DFT results

When tetragonal SrPb<sub>3</sub>Se<sub>4</sub> (I4/mmm, No. 139) is calculated with r2SCAN+rVV10, the hole eff. mass (ab plane) is 0.16 m₀ and the hole effective mass along c is 0.19 m₀.

When orthorhombic Ru<sub>3</sub>IrO<sub>8</sub> (Immm, No. 71) is calculated with r²SCAN, the optical dielectric constant (real part, 633 nm) is -2.5 and the imaginary part of the dielectric function at 633 nm is 7.8.

When monoclinic C<sub>5</sub>HBrClN<sub>3</sub>S (P2<sub>1</sub>/c, No. 14) is calculated with r2SCAN+rVV10, the average Bader volume per C atom is 8.2 Å3, the average Bader volume per H atom is 5.5 Å3, the average Bader volume per N atom is 15.3 Å3, the average Bader volume per S atom is 20.5 Å3, the average Bader volume per Br atom is 35.9 Å3 and the average Bader volume per Cl atom is 29.9 Å3.

We ran r²SCAN on tetragonal La<sub>4</sub>AuIn<sub>3</sub> (P4/mmm, No. 123) and found that its maximum ρλ over the transport axes is 21.8 ×10⁻¹⁶ Ω m² and its spin polarisation of the current is -5 %.

When tetragonal GdBiCu<sub>2</sub>O<sub>2</sub>S<sub>2</sub> (P4mm, No. 99) is calculated with r2SCAN shifted to the HSE06 gap, the ordinary refractive index at 589 nm is 3.10 and the n<sub>c</sub>(589 nm) is 3.05.

We ran r²SCAN on orthorhombic U<sub>3</sub>Fe<sub>2</sub>Si<sub>7</sub> (Cmmm, No. 65) and found that its optical dielectric constant (real part, 633 nm) is 7.1 and its imaginary part of the dielectric function at 633 nm is 26.

When Rb2CuVBr6 (P-3m1) is calculated with r2SCAN+U+rVV10, the volume magnetization μ<sub>0M</sub> is 0.082 T and the spin polarization of the density of states at the Fermi level is 97 %.

We ran r2SCAN+rVV10 on triclinic C<sub>20</sub>H<sub>11</sub>Br<sub>2</sub>NO<sub>2</sub> (P-1, No. 2) and found that its occupation n_2p per N atom is 3.5, its N 2p-band center vs. VBM (occupied states) is -3.55 eV, its occupation n_4p per Br atom is 5.0 and its Br 4p-band center vs. VBM (occupied states) is -2.95 eV.

We ran r2SCAN+rVV10 shifted to the HSE06 gap on triclinic VN<sub>3</sub>S<sub>2</sub>Br<sub>2</sub> (P-1, No. 2) and found that its index of refraction at 589 nm along a principal axis tilted 46° from b is 2.33, its index of refraction at 589 nm for light polarized 48° from the c-axis is 2.61 and its index of refraction at 589 nm along a principal axis tilted 52° from b is 2.98.

When orthorhombic lanthanum silver oxysulfide (Pcca, No. 54) is calculated with r²SCAN, the occupation n_4d per Ag atom is 9.8, the Ag 4d-band center vs. VBM (occupied states) is -3.58 eV, the occupation n_5d per La atom is 1.3, the La 5d-band center vs. VBM (occupied states) is -2.85 eV, the occupation n_4f per La atom is 0.2 and the La 4f-band center vs. VBM (occupied states) is -1.96 eV.

When Ca5ZnO6 (C2/m) is calculated with r²SCAN, the effective mass of holes at 24° to the a-axis is 3.3 m₀, the m<sub>h</sub> at 24° to the (001) plane normal is 4.5 m₀ and the b-axis hole mass m<sub>h</sub>,b is 6.1 m₀.

We ran r²SCAN on La2Ni2ZnGa3 (Cmmm) (remark: metallic, and in good metals electrons carry most of the heat) and found that its B/G is 2.22, its v<sub>l</sub> is 4.47 km s⁻¹, its transverse elastic wave velocity v<sub>t</sub> is 2.37 km s⁻¹, its mean sound velocity v<sub>m</sub> is 2.65 km s⁻¹, its θ<sub>Debye</sub> is 293 K and its minimum lattice thermal conductivity is 0.70 W/(m·K).

We ran r2SCAN+rVV10 on Ba6In2OF (Fm-3m) and found that its bulk elastic modulus is 32 GPa.

We ran r2SCAN+U shifted to the HSE06 gap on Ra2Cu2VF12 (P-1) and found that its index of refraction at 589 nm for light polarized 39° from the c-axis is 1.63, its index of refraction at 589 nm along a principal axis tilted 37° from b is 1.64 and its refractive index at 589 nm in a direction 37° from the a axis is 1.72.

When Cs2NaTiF6 (C2/m) is calculated with r2SCAN+U, the occupation n_5p per Cs atom is 5.9, the Cs 5p-band center vs. VBM (occupied states) is -8.78 eV, the occupation n_3d per Ti atom is 2.0, the Ti 3d-band center vs. VBM (occupied states) is -3.69 eV, the occupation n_2p per F atom is 5.7 and the F 2p-band center vs. VBM (occupied states) is -5.50 eV.

When orthorhombic CuSi (Pnma, No. 62) is calculated with r²SCAN, the mean imaginary part of the interband dielectric function from 800 to 2500 nm is 29.

When orthorhombic TlNCl (Immm, No. 71) is calculated with r2SCAN+rVV10, the principal EFG component V<sub>zz</sub> at the Cl site is 0.62 ×10²¹ V/m², the asymmetry parameter of the electric field gradient at Cl is 0.49, the size of the Cl NMR quadrupolar coupling C<sub>Q</sub> is 1.23 MHz and the highest ν<sub>NQR</sub>(Cl) is 0.639 MHz.

When orthorhombic ordered Hf<sub>0.2</sub>Zr<sub>0.8</sub> (Imma, No. 74) is calculated with r²SCAN, the 5d-projected local density of states at the Fermi level per eV per hafnium atom is 0.90 and the 4d-projected local density of states at the Fermi level per eV per zirconium atom is 0.93.

Experiment gives PuF4 (C2/c) a formation enthalpy of -1846 kJ/mol. Experiment gives PuF4 (monoclinic, C2/c) a density of 7.04 g/cm³. We ran r2SCAN+rVV10 on orthorhombic plutonium tetrafluoride (Fmmm, No. 69) and found that its energy above hull (E<sub>hull</sub>) is 73 meV per atom, its cohesive energy of the solid is 5.28 eV/atom, its volumetric mass density is 8.49 g/cm^3 and its ΔE<sub>f</sub> with SOC is -3.865 eV/atom.

When NaMgPSO3·9H2O (P21) is calculated with r2SCAN+rVV10, the energy above hull (E<sub>hull</sub>) is 3 meV per atom, the cohesive energy of the solid is 3.86 eV/atom and the volumetric mass density is 1.74 g/cm^3.

We ran r²SCAN on tetragonal Hf<sub>2</sub>TiRu (P4/mmm, No. 123) and found that its reflectance at 450 nm is 42 %, its reflectance at 550 nm is 48 %, its reflectance at 633 nm is 54 % and its reflectance at 650 nm is 54 %.

We ran r²SCAN on Hf4Nb2In3C3 (C2/c) and found that its occupation n_5p per In atom is 2.2, its indium 5p band centre (filled states only, Fermi level at zero) is -2.91 eV, its occupation n_2p per C atom is 3.2 and its carbon 2p band centre (filled states only, Fermi level at zero) is -4.10 eV.

When orthorhombic LaPdCuAl<sub>5</sub> (Imm2, No. 44) is calculated with r²SCAN, the size of the Pd NMR quadrupolar coupling C<sub>Q</sub> is 37.4 MHz, the highest ν<sub>NQR</sub>(Pd) is 10.4 MHz, the principal EFG component V<sub>zz</sub> at the Cu site is -0.73 ×10²¹ V/m², the asymmetry parameter of the electric field gradient at Cu is 0.57, the size of the Cu NMR quadrupolar coupling C<sub>Q</sub> is 3.87 MHz and the highest ν<sub>NQR</sub>(Cu) is 2.04 MHz.

We ran r²SCAN on orthorhombic RhPd<sub>5</sub>Al<sub>6</sub> (Cmmm, No. 65) and found that its maximum ρλ over the transport axes is 9.72 ×10⁻¹⁶ Ω m².

When monoclinic AuSbS<sub>3</sub> (P2<sub>1</sub>/c, No. 14) is calculated with r2SCAN+rVV10, the occupation n_5d per Au atom is 9.1, the Au 5d-band center vs. VBM (occupied states) is -4.42 eV, the occupation n_5s per Sb atom is 1.8, the Sb 5s-band center vs. VBM (occupied states) is -8.13 eV, the occupation n_5p per Sb atom is 2.4 and the occupation n_3p per S atom is 4.6.

We ran r²SCAN on orthorhombic Ho<sub>3</sub>Ir<sub>3</sub>Ga<sub>8</sub> (Immm, No. 71) and found that its N(E<sub>F</sub>) is 0.43 per eV per atom.

We ran r²SCAN on Y2MgGeC (P4/mmm) and found that its average Bader volume per Y atom is 16.1 Å3, its average Bader volume per Mg atom is 6.7 Å3, its average Bader volume per Ge atom is 40.6 Å3 and its average Bader volume per C atom is 21.8 Å3.

We ran r²SCAN on PtScTaO6 (P42nm) and found that its computed direct band gap with SOC is 1.77 eV.

When Ca4CeTh3As8 (R-3m) is calculated with r2SCAN+rVV10, the average QTAIM charge of Ca is 1.45 e, the average QTAIM charge of Ce is 1.68 e, the average QTAIM charge of Th is 2.01 e and the average QTAIM charge of As is -1.69 e.

When WTe2 (P-6m2) is calculated with r2SCAN shifted to the HSE06 gap + spin-orbit coupling, the ordinary refractive index at 589 nm is 4.51 and the n<sub>c</sub>(589 nm) is 3.74.

We ran r²SCAN on orthorhombic V<sub>2</sub>Pd<sub>8</sub>Cu (Immm, No. 71) and found that its N(E<sub>F</sub>) is 0.52 per eV per atom.

When hexagonal AgRhS<sub>2</sub> (P6<sub>3</sub>/mmc, No. 194) is calculated with r²SCAN, the DOS effective mass m<sub>d</sub>* of the conduction band is 1.1 m₀, the CB effective density of states at room temperature is 2.8e+19 per cm³, the E<sub>CB2</sub> − E<sub>CB1</sub> is 1.04 eV, the effective mass of holes is 1.3 m₀, the m<sub>dh</sub>* is 6.5 m₀ and the N<sub>v</sub> at room temperature is 4.2e+20 per cm³.